WC gives TiSi5N8 (space group F-43m) a hole conductivity effective mass (directional harmonic mean) of 0.837 m₀.
MACE-MPA-0+D3(BJ) (machine-learned potential) gives Mg2PBr (space group P-6m2, #187) (+3% shear, axes [1-100] and [11-20]) a ΔE vs. the undeformed cell of -0.051 meV atom⁻¹ and a shear stress σ_s of -0.030 GPa.
r2SCAN meta-GGA gives In4TeSeS2 (space group Fmm2, #42) a lattice parameter a of 6.830 Å, a unit cell dimension b of 11.57 Å, a c-axis length of 11.65 Å, a volumetric mass density of 5.265 g/cc and a mean nearest-neighbour distance of 2.767 Å.
DFT (PBE) predicts that ZrWC (space group P3m1, #156) has a formation energy per atom of -0.38 eV/atom.
DFT (PBEsol) predicts that LiCuIn2Se4 (space group I-4, #82) has a cell volume per atom of 24.9 Å3/atom.
HSE06 hybrid DFT predicts that a sheet of ScSb3Se2Te4 has a computed VBM–CBM gap of 1.24 eV.
WC gives NiO (space group Fm-3m) (+1.2% biaxial strain in the (001) plane) (remark: not the ground state; doubtful) a magnetic moment of 0.82 Bohr magnetons per atom.
MACE-MPA-0+D3(BJ) (machine-learned potential) predicts that AgH2N (space group P4_2/ncm, #138) has a lowest zone-centre optic mode frequency (negative when imaginary) of -165.3 cm-1.